Simulation summary

| Formula | Case | Method | Remark | VIE [eV] | First adiabatic ionization energy (cation relaxes to a rearranged structure) [eV] | Vertical electron affinity [eV] | Adiabatic electron affinity [eV] | First VDE of the corresponding monoanion [eV] |
|---|---|---|---|---|---|---|---|---|
| gaseous AlH(OSiMe3) | name: hydrido(trimethylsiloxo)aluminium | CCSD(T)//ωB97X-D3(BJ) | not checked against measurements | 7.57 | 6.52 | 0.86 | 1.29 | 1.72 |